Simulation summary

crystal & space group & system & theory & static permittivity \\
\hline
ordered Li$_2$Se$_{0.5}$S$_{0.5}$ & R$\bar{3}$m & 1/1 SL & PBE & 8.1 \\